According to rev-vdW-DF2, IrF6 adsorbed on the Ir(211) surface precovered with 7.3 × 10^14 CO/cm² (cell cross-section 1.09 nm^2) (remark: the layer has a lower arrangement that the search missed) has a shortest adsorbate-to-substrate F–Ir bond distance of 2.12 Å and a maximum Ir-F bond length within the adsorbate of 2.02 Å.